We ran DFT-HSE06 on NiAl2GeO6 (R3) and found that its elastic modulus E at the HSE06 level is 344 GPa, its shear modulus is 136 GPa and its Heyd–Scuseria–Ernzerhof (HSE06) bulk modulus B is 242 GPa.